{"compound": "diamond cubic Si", "space_group": "Fd-3m, #227", "system": "point defect Cl_Si, charge +2, spin 1/2, about C2v symmetry, nucleus: Si with 4 Si at 2.35 to 2.37 Å, 3.54 Å from the atom with the most spin, mean of 4 alike", "method": "HSE06 hybrid DFT", "N↑ − N↓ in the atom's Voronoi cell [electrons]": 0.011, "s contribution to the site's PAW-sphere spin magnetisation [electrons]": 0.002, "p contribution to the site's PAW-sphere spin magnetisation [electrons]": 0.001, "d-orbital spin population in the atom's PAW sphere [electrons]": 0.001}